First-principles data

r2SCAN meta-GGA run on Y6C2NTe3, (010) film, about 11 Å thick ({11-20} on the underlying hexagonal axes), with S for the outermost Te finished: electronic density of states near the Fermi level (within about 0.2 eV) = 0.452 states/eV per atom